DFT results

[GGA-PBEsol] Pb₃ZrTi₂O₉ in No. 25: lattice constant a = 3.958 angstrom, cell length b = 11.77 angstrom, lattice parameter c = 4.290 angstrom, mass density = 7.915 g cm⁻³, average nearest-neighbor distance = 2.017 angstrom, minimum first-shell distance around Ti = 1.756 angstrom